Simulation summary

| compound | space group | case | functional | remark | result |
|---|---|---|---|---|---|
| otherwise H-covered Si(110) | - | band of the antisymmetric Si-Cl stretch of Cl bonded to Si (one mode per cell) at the reacting site after the step SiH2Cl2(g) → SiHCl2* + H* (at two bonded surface atoms (bare Ge and bare Ge)), 1.3 nm² cell | rev-vdW-DF2 | the product may have lower forms | harmonic wavenumber 531 cm-1 |
| β-Ga2O3 | - | P_Ga defect, charge +2, at a 4-fold site of Ga, Cs symmetry, local vibrational mode: the 2nd highest of 4 | RPBE at r2SCAN's lattice | its lab check passed, but had no case like this | harmonic wavenumber 944 cm-1 |
| surface-hydroxylated α-Al2O3(0001) with bridge-bonded OH at an areal density of 15.3 nm⁻² | - | band of the O-H stretch of weakly hydrogen-bonded OH bonded to two Al (the higher in wavenumber of 2 such; one mode per cell) at the reacting site after the step O-H* + SiMe2(NMe2)2 → O-SiMe2(NMe2)* + HNMe2, in-plane cell area of 1.4 nm² | r2SCAN+rVV10 | such values missed their lab check in r2SCAN+rVV10; the product may have lower forms | harmonic wavenumber 3893 cm-1; harmonic wavenumber with D in place of H 2834 cm-1 |
| hydroxylated α-cristobalite SiO2(101) (single silanols, 4.9 OH/nm²) | - | band of the O-H stretch of OH bonded to Si (3 modes per cell) at the reacting site after the step Hf-O-H* + ZrCl4 → Hf-O-ZrCl3* + HCl (earlier: HfCl4 binds at O-H and loses Cl as HCl, then H2O replaces the grafted group's Cl with OH, releasing HCl (three times)), in-plane cell area of 1.6 nm² | rev-vdW-DF2 | such values missed their lab check in r2SCAN+rVV10; the product may have lower forms | harmonic wavenumber (intensity-weighted mean) 3632 cm-1 |
| zinc-blende SiGe | F-43m | vacancy of Si next to interstitial H, an ordered alloy, charge -1, C3v symmetry, local vibrational mode: the 2nd highest of 2, a bend or wag of H across its bond to Ge, 2-fold degenerate | PBEsol at r2SCAN's lattice | the ground state's spin is unsure; another spin is lower in r2SCAN | harmonic wavenumber (64-site cell, one k-point) 486 cm-1 |
| otherwise H-terminated 4H-SiC(11-20) | - | band of the umbrella of SiH3 bonded to C (mixed with the bend of SiH bonded to three C; one mode per cell) at the reacting site after the step SiH4(g) → SiH3* + H* (at two bonded surface atoms (bare Si and bare C)), in-plane cell area of 1.1 nm² | r2SCAN+rVV10 | the product may have lower forms | harmonic wavenumber 987 cm-1; harmonic wavenumber with D in place of H 718 cm-1 |
| m-HfO2 | - | Ba_Hf–Si_Hf, charge -2, C1 symmetry, local vibrational mode: the highest of 2, mainly a stretch of O-Si | HSE06 at r2SCAN's lattice | its lab check passed, but had no case like this | harmonic wavenumber 896 cm-1 |
| (0001)-oriented β-Si3N4 with 6.0 NH2 and 6.0 NH surface species per nm² | - | band of the symmetric C-H stretch of CH3 bonded to C (mixed with the symmetric C-H stretch of CH2 bonded to two C; one mode per cell) at the reacting site after the step N-H* + Si(nPr)Cl3 → N-Si(nPr)Cl2* + HCl, in-plane cell area of 1.5 nm² | rev-vdW-DF2 | such values missed their lab check in r2SCAN+rVV10; the product may have lower forms | harmonic wavenumber 2929 cm-1 |